{"formula": "alpha-quartz SiO2(0001) bearing 9.7 geminal silanol groups per square nanometer", "case": "surface O atom (bonded to H and Si; accepting an H bond from O, donating an H bond to O; 0.3 Å below the surface's top heavy atom; one of 14 alike)", "xc": "HSE06 ΔSCF on r2SCAN+rVV10 geometries", "remark": "its lab check passed, but had no case like this", "O 1s ionization potential (IP, relative to vacuum, aligned to one experimental line) [eV]": 538.30, "EB(O 1s) − EB(substrate O 1s) [eV]": 0.31}
{"formula": "fluorinated (-111) face of monoclinic-phase HfO2 carrying 18.3 fluorine atoms per square nanometer", "case": "surface O atom (bonded to 3 Hf; 1.8 Å below the surface's top heavy atom; one of 3 alike)", "xc": "HSE06 ΔSCF on r2SCAN+rVV10 geometries", "remark": "its lab check passed, but had no case like this; the surface is metastable, as it has a lower form", "O 1s ionization potential (IP, relative to vacuum, aligned to one experimental line) [eV]": 538.52, "EB(O 1s) − EB(substrate O 1s) [eV]": 0.57}
{"formula": "bare a-Al2O3", "case": "surface O atom (bonded to 3 Al; 1.3 Å below the surface's top heavy atom; one of 8 alike)", "xc": "r2SCAN ΔSCF on r2SCAN+rVV10 geometries", "remark": "one small patch, and a learned potential made the glass", "O 1s ionization potential (IP, relative to vacuum, aligned to one experimental line) [eV]": 537.56, "EB(O 1s) − EB(substrate O 1s) [eV]": 0.69, "initial-state contribution to the O 1s core-level shift relative to the substrate peak [eV]": 0.37, "O 1s core-level shift from the substrate line (final-state part only) [eV]": 0.32}